Simulation summary

HSE predicts that tetragonal Hf2CrZn (space group P4/mmm, no. 123) has a calculated band gap Eg of 0.00 eV.